Calculations on the reaction Si3H8* → SiH3SiH2SiH2* + H* on Si-terminated IrSi(011) (axes b < a < c) precovered with 2.5 CH2CHCH2 per nm² (cell cross-section 1.57 nm^2) with r²SCAN+rVV10//rev-vdW-DF2 (remark: not checked against measurements; it may split as it lands; the layer rearranges into a higher form than its reference, and a lower one may exist; an adsorbate has partly split; an adsorbed state may be short-lived) yield a reaction energy with each species adsorbed separately of -1.80 eV.
Calculations on the reaction O-SiH3* + O → O-SiH2* + OH (hydrogen abstraction by a radical; following O-H* + SiH3(NiPr2) → O-SiH3* + HNiPr2; the grafted Si is bonded to one O of the surface) on SiO2(101) (α-cristobalite, 4.9 single silanols/nm²) (slab area 1.63 nm² per cell) with RPBE//r²SCAN+rVV10 (remark: not checked against measurements) yield a reaction energy from separated reactants to separated products of -0.72 eV, a reaction energy ΔE from non-interacting reactants to adsorbed products, desorption not included of -0.98 eV and a desorption energy of the gas-phase product of 0.25 eV.
With rev-vdW-DF2, we obtain for the reaction Al(CH3CH(CH2)CH3)(hfac)* → Al(hfac)* + CH3CH(CH2)CH3* on Al/Cu-terminated θ-CuAl2(101) (hfac: hexafluoroacetylacetonate) (remark: this method puts whole depositions too far uphill) a reaction energy with each species adsorbed separately of 0.53 eV.
Calculations on the reaction Al(N(CH3)2)3* → Al(N(CH3)2)2* + N(CH3)2* on Al/Cu-terminated η2-CuAl(001) (axes b < c < a) with rev-vdW-DF2 (remark: this method puts whole depositions too far uphill) yield a reaction energy with each species adsorbed separately of -0.33 eV.
With optB88-vdW//rev-vdW-DF2, we obtain for loss of one H atom from adsorbed CH3CH2CH3 to the surface, forming CH3CHCH3* and H*, on Al-terminated Ni2Al3(10-11) (remark: not checked against measurements) a reaction energy with each species adsorbed separately of -0.46 eV.
Calculations on the surface step CH2CHCH(CH2)O* + O* → CH2CCH(CH2)O* + OH* on the (100) face of iridium with RPBE//rev-vdW-DF2 (remark: not checked against measurements) yield a reaction energy with each species adsorbed separately of -0.17 eV.
With rev-vdW-DF2, we obtain for the bond scission of adsorbed SiCl4 that gives SiCl3* and Cl* on rhodium (100) (remark: not checked against measurements) a reaction energy with each species adsorbed separately of -2.20 eV.
With r²SCAN+rVV10, we obtain for the ligand transfer F* + Htfac → tfac* + HF (tfac = trifluoroacetylacetonate), which hands tfac to a top Li atom (originally bonded to 5 F) on LiF(100) (1.18 nm² cell) (remark: not checked against measurements; the ligand ends on another atom) a reaction energy from the separated reactants to the separated products of 0.89 eV.